Simulation summary

compound; system; functional; remark; core-level C 1s binding-energy shift (relative to C bonded to 2 H, O and C in gaseous Si(OEt)4) [eV]
SiO2 (amorphous, dried, strained and exposed Si, free OH: 1.4/nm²); "C atom (bonded to 2 H, O and C; one of 4 alike) of intact adsorbed Si(OEt)4, adsorbate coverage of 0.69 per nm²"; PBEsol ΔSCF on r2SCAN+rVV10 geometries; "not checked against measurements; one small patch, and a learned potential made the glass; the surface is metastable, as it has a lower form; at best metastable, as a reacted form is lower"; 0.31